First-principles data

In-doped Si3Ge (P-4m2, 1.5×10²¹ cm⁻³, 12.5% of Ge sites substituted), ordered alloy, periodic array of neutral dopants, at the undoped r2SCAN lattice, no spin-orbit coupling / HSE06 on r²SCAN geometries (remark: not checked against measurements) / energy of the conduction valley at 0.33 of the way from Γ to Z relative to the band edge (undoped host): 0.180 eV / change on doping in the energy of the conduction valley at 0.33 of the way from Γ to Z relative to the band edge: -0.004 eV
cubic silver (Ag) in Fm-3m, no. 225, freestanding 0.41-nm-thick (100)-oriented thin film, 2 atomic layers / RPBE on rescaled r²SCAN geometries (remark: this method missed its lab check on elements' work functions) / work function: 4.25 eV
single-silanol-terminated (101) surface of α-cristobalite SiO2 with a hydroxyl density of 4.9 nm⁻², etch step (*CH2)(*O)2SiF + HF(g) + HF(g) → (*CH2)(*O)SiF2 + *OH + HF(g) (HF breaking the Si-O back bond, with a second HF as the proton's relay; CH2 in place of one of the site's O neighbours), 1.63 nm² cell / HSE06-D3(BJ)//r²SCAN+rVV10 with a CCSD(T) cluster correction (remark: not checked against measurements) / co-adsorption energy of both molecules before reaction (negative if bound): -1.24 eV / reaction energy (from the separated reactants to the separated products): 0.22 eV / reaction energy (from the separated reactants to the adsorbed products, before desorption): -0.26 eV
gaseous Ga(SiCl3)Cl2⁺, doublet, cation of: dichloro(trichlorosilyl)gallium / ωB97X-D3(BJ) / Ga-Si distance: 2.637 Å / Ga-Cl distance (center to ligand): 2.068 Å / Cl-Ga-Cl angle: 143 degrees / smallest Cl-Ga-Si angle: 108 degrees / largest Cl-Ga-Si angle: 109 degrees
non-crystalline In–Ga–Zn oxide with [In]:[Ga]:[Zn] = 5:1:3, O atom (bonded to 2 In and 1 Ga; 2.64 Å from the defect) at an O vacancy holding two H (charge 0; as two H on metals; the missing O was bonded to 2 In and 1 Zn; nearest metals In at 2.1 Å, In at 2.1 Å, Zn at 2.2 Å, In at 3.2 Å and Zn at 3.2 Å) / LAK on r²SCAN geometries (remark: such values missed their lab check; a learned potential made the glass) / quadrupole coupling C_Q of ¹⁷O: 5.00 MHz
gas-phase dissociation SiMe2(OEt)⁺ → SiMe2 + OEt⁺ (rearranged) / ωB97M-V//ωB97X-D3(BJ) (remark: not checked against measurements) / dissociation energy at 0 K: 4.10 eV
adsorbed F atom on Cu(111) / optB88-vdW//rev-vdW-DF2 (remark: the same calculation in rev-vdW-DF2 missed its lab check) / adsorption energy (negative if bound): -4.05 eV / formation energy (against HF(g) and H2(g)): -0.25 eV
second transition state in the aqueous oxidation of the Si-Ge bond of SiH-Ge at a corner of a ten-atom cage cut from silicon and capped with H, as on a (111) face, with Si elsewhere (a cluster model of SiGe) by HO2⁻, 3 further explicit waters, etchant at 1 mol/L, multistep oxidation; at this point: Ge-O forms, Si-Ge breaks and O-O breaks / ωB97M-V/SMD//B3LYP-D4 / Si-Ge Wiberg bond order (bond to the leaving group): 0.35 / intrinsic atomic orbital charge on the central Si: 0.56 e / intrinsic atomic orbital charge on the leaving Ge: -0.15 e
the gas-phase dissociation THF⁺ → C4H7O (SMILES [CH]1CCCO1) + H⁺, parent molecule: tetrahydrofuran / ωB97M-V//ωB97X-D3(BJ) (remark: not checked against measurements) / dissociation energy at 0 K: 8.14 eV
C on the O site near the a-SiO2/a-InGaZnO4 heterointerface (interface model 2), 2.0 Å into the amorphous InGaZnO4 from interface 1 / r²SCAN (remark: one site in one model; shallow levels aren't counted; includes a wider rearrangement of the stack) / stable charge across the gap of amorphous InGaZnO4: 4 e
a-InGaZnO4 (low density, 5.24 g/cc), O atom (bonded to 2 In and 1 Zn; 3.25 Å from the defect) at interstitial H (charge -1; as H on metal; nearest metals In at 1.8 Å, In at 1.9 Å, Zn at 2.6 Å, Ga at 2.8 Å and In at 3.4 Å) / r²SCAN (remark: such values missed their lab check; a learned potential made the glass; usually not the lowest form at this charge; includes a lasting rearrangement of the glass) / quadrupole coupling C_Q of ¹⁷O: 4.46 MHz / field-gradient asymmetry η: 0.49
cubic silicon (Si) in Fd-3m, no. 227, Si-site Pt impurity at the 90-degree Shockley partial dislocation, Burgers vector 1/6⟨112⟩, line along ⟨110⟩, glide plane (111), core structure: glide set, with the double-period reconstruction, one defect per 15.4 Å of line / r²SCAN / distance from Pt to its nearest atom (at the core, charge 0): 2.32 Å / Löwdin charge of Pt (at the core, charge 0): 0.38 e / distance of its best site from the core's centre (charge 0): 2.6 Å / excess Voronoi volume of its best site in the clean core (charge 0): 3.5 %
[VCl2(OH)(H2O)3]+ in water, octahedral, doublet / ωB97M-V/SMD//B3LYP-D4 with no outer waters / HOMO energy: -10.555 eV / LUMO energy (may be a diffuse state): -1.970 eV / continuum solvation energy: -329.7 kJ/mol / dipole moment (about the center of mass): 4.68 D
clean NiAl(110) surface, surface Ni atom (bonded to 6 Al and 4 Ni, and to Cl of the adsorbate; 0.1 Å below the adsorbate-free surface's top heavy atom) beside reacted GaCl3 (split into Cl2Ga (on Al and Ni) and Cl (on Al and Ni)), coverage 1.08 per nm² / RPBE ΔSCF on r²SCAN+rVV10 geometries (remark: its lab check passed, but had no case like this; other products may be lower) / core-level Ni 2p3/2 binding energy (from the Fermi level, calibrated to one measured line): 852.42 eV / core-level Ni 2p3/2 binding-energy shift (relative to the substrate's own line): -0.45 eV
clean α-Al2O3(0001), Cl atom (bonded to Ti, and to Al of the surface; Cl-Ti 2.66 Å, Cl-surface Al 2.21 Å; one of 2 alike) of intact adsorbed TiCl4, coverage 0.73 per nm² / HSE06 ΔSCF on r²SCAN+rVV10 geometries (remark: its lab check passed, but had no case like this; partly dissociated, with a bond stretched by over 18%) / core-level Cl 2p3/2 binding energy (from the vacuum level of the adsorbate-free surface, calibrated to one measured line): 204.21 eV
gaseous AlF2(NH2), name: amidodifluoroaluminium / binary-encounter-Bethe (BEB) theory on Hartree-Fock orbitals with an ωB97M-V threshold (remark: not checked against measurements) / electron-impact ionization rate coefficient (Maxwellian electrons, kT = 2 eV): 6.8e-17 m³/s / electron-impact ionization rate coefficient (Maxwellian electrons, kT = 3 eV): 6.4e-16 m³/s / electron-impact ionization rate coefficient (Maxwellian electrons, kT = 5 eV): 5.1e-15 m³/s / electron-impact ionization rate coefficient (Maxwellian electrons, kT = 10 eV): 3.3e-14 m³/s
CH2-bridged OSG (SiCOH) with CH2 at 25% of the bridging sites (modeled as Si32C16O48H32), one CO molecule, at one cell's lowest site, centred 3.26 Å from the nearest atom of the undisturbed glass, closest contact O to H 3.07 Å / r²SCAN+rVV10 (remark: not checked against measurements; the glass is a bond-switching model) / solution energy (from the free gas, negative if bound): -0.28 eV / zero-point correction to the solution energy: 0.02 eV
gaseous Hf(OiPr)3, name: triisopropoxohafnium / ωB97M-V without VV10//ωB97X-D3(BJ) / dipole moment: 0.31 D
N2H4 adsorbed at the fluorinated (10-10) face of wurtzite ZnO, 11.9 F per square nanometre, coverage 0.75 per nm², intact / r²SCAN+rVV10 (remark: not checked against measurements; the surface is metastable, as it has a lower form; a bond of the surface opens) / adsorption energy (negative if bound): -2.06 eV
the reactant complex of the gas-phase abstraction BBr3 + SiH3 → BBr2 + SiH3Br, doublet / ωB97X-D3(BJ) / entropy at 298 K and 1 bar relative to the separated reactants: -149.2 J/(mol K) / B-Si distance (additional bond between the two reactants): 2.18 Å / B-Si Mayer bond order (additional bond between the two reactants): 0.57 / total Hirshfeld charge on the first reactant's atoms: -0.11 e / net spin population on the first reactant's atoms: 0.65
Ir in Fm-3m, free-standing 1.24 nm diameter [110] nanowire, 23 atoms per repeat / r²SCAN (remark: magnetic here, unlike the bulk, perhaps spuriously; functionals differ widely on its moments; its moments gain little, and may vanish with more k-points; a lower magnetic state may have been missed) / density of states at the Fermi level: 1.05 states/(eV atom)
gadolinium- and scandium-doped Pca2_1 Hf0.5Zr0.5O2 with the two dopants on 6.25% and 6.25% of the cation sites respectively and 3.12% of the O sites vacant for charge compensation, stress-free, one quasi-random Hf14Zr14Gd2Sc2O62 cell, uniform polarization reversal with oxygen crossing the cation planes, through Pbcm / HSE06 on r²SCAN+rVV10 geometries (remark: not checked against measurements; the polar phase is strongly distorted) / switching barrier: 178.0 meV per formula unit
an isolated pair of neutral Ti and Xe atoms, lowest electronic state found, spin-unrestricted / scalar-relativistic r²SCAN / expectation value of S² (1.2 Å apart): 6.07 / expectation value of S² (1.3 Å apart): 6.02 / expectation value of S² (1.4 Å apart): 6.03 / expectation value of S² (1.5 Å apart): 6.02 / expectation value of S² (1.6 Å apart): 2.28 / expectation value of S² (1.8 Å apart): 6.01
iron–gallium neutral-atom pair in isolation, lowest electronic state found, relative to the separate atoms / scalar-relativistic ωB97M-V (remark: not checked against measurements) / interaction energy (2 Å apart): -0.122 eV / interaction energy (2.2 Å apart): -0.843 eV
α-AlF3(01-12) with one added AlF3 unit, reaction Al* + 3 F* + HI(g) → AlF2I(g) + HF(g) at the added Al atom (originally bonded to 5 F), 1.92 nm² cell / HSE06-D3(BJ)//r²SCAN+rVV10 (remark: r2SCAN+rVV10 missed its lab check on which materials etch) / overall reaction energy per atom removed: 3.41 eV
C54 titanium disilicide, Cr incorporated on the Ti sublattice / PBEsol (remark: not checked against measurements) / change in formation energy at a hydrostatic volume change of -1.5%: -103 meV / change in formation energy at a hydrostatic volume change of +1.5%: 100 meV / change in formation energy at -2% biaxial strain in the (001) plane: -250 meV / change in formation energy at +2% biaxial strain in the (001) plane: 197 meV / change in formation energy at -1% strain under uniaxial stress along [100]: -52 meV / change in formation energy at +1% strain under uniaxial stress along [100]: 47 meV
hexagonal La2O3 in P-3m1, N on O's site next to N on O's site, in its lowest form at each charge / r²SCAN (remark: the supercell may bias an open shell's anisotropy; not checked against measurements) / slope of the formation energy with tensile biaxial strain in the (001) plane (charge +3, Fermi level at the valence band top): 71 meV/% / slope of the formation energy with tensile strain under uniaxial stress along [100] (charge +3, Fermi level at the valence band top, minimum over orientations): -23 meV/% / slope of the formation energy with tensile strain under uniaxial stress along [100] (charge +3, Fermi level at the valence band top, maximum over orientations): 77 meV/%
wz-ZnO with a cation-site Mg concentration of 66.7%, (0001) film at +1% biaxial strain, one quasi-random Mg32Zn16O48 cell / r²SCAN+rVV10 / density: 3.802 g/cm³ / effective polar phonon frequency (perpendicular to c): 480 cm-1 / effective polar phonon frequency (along c): 413 cm-1
gas-phase dissociative ionization e⁻ + BMe(NEt2) → BMe + NEt2⁺ (rearranged) + 2 e⁻ / r²SCAN-D4//ωB97X-D3(BJ) (remark: not checked against measurements) / thermochemical threshold energy at 0 K: 9.54 eV
pristine Ru(0001), band of the scissor of CH2 bonded to C and S (one mode per cell) at the reacting site after the step EtSH → SEt* + H* (EtSH dissociates at a bond to H), 1.0 nm² cell / PBEsol (remark: not checked against measurements; the product may have lower forms) / infrared intensity (per cell, field normal to the surface): 0.6 km/mol
cubic boron arsenide (BAs) in F-43m, no. 216, three-layer (111) twin lamella, both faces together / r²SCAN / expansion normal to the fault: 0.042 Å / step in an electron's potential energy across the fault (going towards the cation face): -0.054 eV
bare W(110), Mo(CO)6 adsorbed on a full inhibitor layer of butylphosphonic acid (bound by BuPO3H2 → PC4H10O3* + ½ H2; 5.4 per nm²), less one molecule per cell,, 1.48 nm² cell / rev-vdW-DF2//r²SCAN+rVV10 (remark: not checked against measurements; the reference layer relaxed to a lower form) / molecular adsorption energy (negative if bound): -0.44 eV